We ran DFT (PBE) on TaFe6Si6 (space group P6/mmm) (remark: not the ground state) and found that its magnetic moment per atom is 0.56 μB/atom.

When MgZnO2 (space group P-4m2) ((001)-plane biaxial strain: +0.75%) is calculated with DFT (r2SCAN) (remark: without LO-TO splitting), the ω_max(Γ) is 541 1/cm.

We ran DFT (PBE) on SnPb4Si (space group P3m1) and found that its cell volume per atom is 38.3 Å³ per atom.

When Cd7ZnSe8 (space group P3m1) is calculated with DFT (PBEsol), the electron band mass is 0.05 mₑ.

We ran DFT (PBEsol) on KAlTe2 (space group I4/mcm) ((001)-plane biaxial strain: +1%) and found that its lattice parameter along the a axis is 8.590 Å, its c-axis length is 6.882 Å, its calculated density is 4.202 g/cm3, its mean distance to the closest neighbouring atom is 2.851 Å, its shortest Al–neighbor distance in the first coordination shell is 2.654 Å and its d_max from Al to its first coordination shell is 2.654 Å.

We ran PET-OMAD-S (machine-learned potential) on MnCo2 (space group P-3m1) (under an applied pressure of 5 GPa) and found that its min. optical phonon freq. at Γ (imag. as negative) is 140.2 1/cm.

We ran DFT (PBE) on zinc-blende BeS (space group F-43m) and found that its cell volume per atom is 14.5 Å³ per atom.

We ran DFT (LDA) on GeSnO2 (space group P4mm) and found that its enthalpy of formation is -1.31 eV per atom.